Simulation summary

According to r2SCAN meta-GGA, SrP2O6 (strontium metaphosphate) (P-1, no. 2) has a mean Bader charge on strontium atoms of 1.73 e, a mean Bader charge on phosphorus atoms of 3.87 e and a mean Bader charge on oxygen atoms of -1.58 e. According to r2SCAN+rVV10, Sr4PtAsO (I4mm, no. 107) has a mean Bader charge on strontium atoms of 1.38 e, a mean Bader charge on platinum atoms of -2.00 e, a mean Bader charge on arsenic atoms of -2.01 e and a mean Bader charge on oxygen atoms of -1.53 e. According to r2SCAN meta-GGA, ordered Sr0.5Ca0.5MgSi (P-3m1, no. 164) has a mean Bader charge on strontium atoms of 1.37 e, a mean Bader charge on calcium atoms of 1.29 e, a mean Bader charge on magnesium atoms of 1.44 e and a mean Bader charge on silicon atoms of -2.77 e. According to r2SCAN meta-GGA, Rb6ZnO4 (P63mc, no. 186) has a mean Bader charge on rubidium atoms of 0.77 e, a mean Bader charge on zinc atoms of 1.13 e and a mean Bader charge on oxygen atoms of -1.44 e. At the r2SCAN meta-GGA level, Ca2PdPt2 (C2/c, no. 15) shows a mean Bader charge on calcium atoms of 1.40 e, a mean Bader charge on palladium atoms of -0.62 e and a mean Bader charge on platinum atoms of -1.09 e. At the r2SCAN meta-GGA level, AgCrSnS4 (Imma, no. 74) shows a mean Bader charge on silver atoms of 0.46 e, a mean Bader charge on chromium atoms of 1.43 e, a mean Bader charge on tin atoms of 1.68 e and a mean Bader charge on sulfur atoms of -0.89 e. According to r2SCAN+rVV10, C12H22O6Zn (P-1, no. 2) has a mean Bader charge on zinc atoms of 1.45 e, a mean Bader charge on hydrogen atoms of 0.09 e, a mean Bader charge on carbon atoms of 0.33 e and a mean Bader charge on oxygen atoms of -1.22 e. At the r2SCAN meta-GGA level, Sc4Rh7P6 (Im-3m, no. 229) shows a mean Bader charge on scandium atoms of 1.67 e, a mean Bader charge on rhodium atoms of -0.45 e and a mean Bader charge on phosphorus atoms of -0.59 e. According to r2SCAN meta-GGA, MnIr2Pt (P4/mmm, no. 123) has a mean Bader charge on manganese atoms of 1.07 e, a mean Bader charge on iridium atoms of -0.31 e and a mean Bader charge on platinum atoms of -0.46 e. According to r2SCAN meta-GGA, Ga3Bi (Pm-3m, no. 221) has a mean Bader charge on gallium atoms of 0.03 e and a mean Bader charge on bismuth atoms of -0.08 e. At the r2SCAN+rVV10 level, CaPb2Sn3Se6 (C2/m, no. 12) shows a mean Bader charge on calcium atoms of 1.49 e, a mean Bader charge on lead atoms of 0.91 e, a mean Bader charge on tin atoms of 0.96 e and a mean Bader charge on selenium atoms of -1.03 e. At the r2SCAN meta-GGA level, hexagonal lithium cadmium borate shows a mean Bader charge on lithium atoms of 0.90 e, a mean Bader charge on cadmium atoms of 1.32 e, a mean Bader charge on boron atoms of 2.40 e and a mean Bader charge on oxygen atoms of -1.54 e. According to r2SCAN meta-GGA, K2Ti2O5 (potassium dititanate) (C2/m, no. 12) has a mean Bader charge on potassium atoms of 0.86 e, a mean Bader charge on titanium atoms of 2.24 e and a mean Bader charge on oxygen atoms of -1.24 e. According to r2SCAN+U, BaFeP2O7 (P21/c, no. 14) has a mean Bader charge on barium atoms of 1.70 e, a mean Bader charge on iron atoms of 1.53 e, a mean Bader charge on phosphorus atoms of 3.87 e and a mean Bader charge on oxygen atoms of -1.57 e. According to r2SCAN+rVV10, BaPtBr5 (C2/c, no. 15) has a mean Bader charge on barium atoms of 1.60 e, a mean Bader charge on platinum atoms of 0.51 e and a mean Bader charge on bromine atoms of -0.42 e. At the r2SCAN meta-GGA level, Y2Mg3Ag2 (C2/m, no. 12) shows a mean Bader charge on yttrium atoms of 1.46 e, a mean Bader charge on magnesium atoms of 1.00 e and a mean Bader charge on silver atoms of -2.89 e. At the r2SCAN meta-GGA level, La3NiPt2ZnSn2 (Amm2, no. 38) shows a mean Bader charge on lanthanum atoms of 1.49 e, a mean Bader charge on nickel atoms of -0.67 e, a mean Bader charge on platinum atoms of -1.54 e, a mean Bader charge on zinc atoms of -0.15 e and a mean Bader charge on tin atoms of -0.28 e. According to r2SCAN meta-GGA, Y6Cu5 (Immm) has a mean Bader charge on yttrium atoms of 1.42 e and a mean Bader charge on copper atoms of -1.71 e. At the r2SCAN meta-GGA level, Ca2MgIr3 (P63/mmc, no. 194) shows a mean Bader charge on calcium atoms of 1.34 e, a mean Bader charge on magnesium atoms of 1.54 e and a mean Bader charge on iridium atoms of -1.40 e. At the r2SCAN+rVV10 level, Ca2IrSi (R3m, no. 160) shows a mean Bader charge on calcium atoms of 1.05 e, a mean Bader charge on iridium atoms of -2.69 e and a mean Bader charge on silicon atoms of 0.60 e. At the r2SCAN meta-GGA level, La4Cu3Ag (Pmm2, no. 25) shows a mean Bader charge on lanthanum atoms of 1.15 e, a mean Bader charge on copper atoms of -1.11 e and a mean Bader charge on silver atoms of -1.25 e. At the r2SCAN meta-GGA level, YRhIr (Imma, no. 74) shows a mean Bader charge on yttrium atoms of 1.70 e, a mean Bader charge on rhodium atoms of -0.68 e and a mean Bader charge on iridium atoms of -1.02 e. At the r2SCAN meta-GGA level, Ni3Rh3S8 (R-3m) shows a mean Bader charge on nickel atoms of 0.65 e, a mean Bader charge on rhodium atoms of 0.61 e and a mean Bader charge on sulfur atoms of -0.47 e. According to r2SCAN+rVV10, ordered HfSe1.5S1.5 (Pm, no. 6) has a mean Bader charge on hafnium atoms of 2.08 e, a mean Bader charge on selenium atoms of -0.81 e and a mean Bader charge on sulfur atoms of -0.58 e. At the r2SCAN+U level, K2PuBr6 (C2/m, no. 12) shows a mean Bader charge on potassium atoms of 0.88 e, a mean Bader charge on plutonium atoms of 2.09 e and a mean Bader charge on bromine atoms of -0.64 e. At the r2SCAN meta-GGA level, Ca4Pt (Pm-3m, no. 221) shows a mean Bader charge on calcium atoms of 0.80 e and a mean Bader charge on platinum atoms of -3.21 e. According to r2SCAN+U, CaNp(PO4)2 (C2, no. 5) has a mean Bader charge on calcium atoms of 1.69 e, a mean Bader charge on neptunium atoms of 2.72 e, a mean Bader charge on phosphorus atoms of 3.87 e and a mean Bader charge on oxygen atoms of -1.52 e. According to r2SCAN meta-GGA, Ag2SeS (Cm) has a mean Bader charge on silver atoms of 0.48 e, a mean Bader charge on selenium atoms of -0.36 e and a mean Bader charge on sulfur atoms of -0.59 e. At the r2SCAN meta-GGA level, Ti2AuZn (Pmmm, no. 47) shows a mean Bader charge on titanium atoms of 1.16 e, a mean Bader charge on gold atoms of -1.54 e and a mean Bader charge on zinc atoms of -0.79 e. At the r2SCAN meta-GGA level, Ba2B10O17 (P-1, no. 2) shows a mean Bader charge on barium atoms of 1.71 e, a mean Bader charge on boron atoms of 2.44 e and a mean Bader charge on oxygen atoms of -1.64 e. According to r2SCAN+rVV10, Ba2AgP3 (Fmmm) has a mean Bader charge on barium atoms of 1.35 e, a mean Bader charge on silver atoms of -0.17 e and a mean Bader charge on phosphorus atoms of -0.84 e. At the r2SCAN meta-GGA level, Fe3NiAs4 (Pm) shows a mean Bader charge on iron atoms of 0.48 e, a mean Bader charge on nickel atoms of 0.16 e and a mean Bader charge on arsenic atoms of -0.40 e.